C6H4BCl3N2Se (#12), pressure: 1.5 GPa by r2SCAN+D3(BJ) => longest distance from C to its first shell of neighbours 1.440 Å, change in volume -8.891 %